First-principles data

titanium tantalum boride (TiTaB4) in #191 was studied in DFT-r2SCAN, where its real part of the dielectric function at 633 nm equals -6.2 and its ε″(633 nm) equals 17.
Within DFT-r2SCAN, MgTiAu2 in Pmmm is found to have an intraband plasma frequency of 5.12 eV, a v_F,rms of 5.81 ×10⁵ m/s, a resistivity–mean free path product (ρλ) of 11.9 ×10⁻¹⁶ Ω m², a plasma frequency along the direction where it is lowest of 4.11 eV, a ħω_p (max) of 5.72 eV and a best-axis ρλ of 9.55 ×10⁻¹⁶ Ω m².